Computed values

## AlCu3 (P3m1)
rev-vdW-DF2 results
calculated Eg: 0.00 eV

## Ag2O4P (Fddd)
HSE06 hybrid DFT results
calculated Eg: 0.00 eV

## AlGa2P3 (C2), (100) facet, 11.6 Å thick
r2SCAN meta-GGA results
calculated Eg: 1.50 eV

## GaScY (P4/nmm), (100) facet, 10.6 Å thick
DFT-LDA results
calculated Eg: 0.00 eV

## InPd3Sn2 (Cmcm), (100) facet, 12.2 Å thick
HISS results
calculated Eg: 0.00 eV

## FePd4Pt4 (C2/m)
DFT (PBEsol) results
calculated Eg: 0.00 eV

## Al2AsGaIn2P4 (Imm2)
DD-RSH-CAM results
calculated Eg: 2.05 eV

## AgInPd2Sc4 (R-3m), (10-10) facet, 6.8 Å thick
r2SCAN meta-GGA results
calculated Eg: 0.00 eV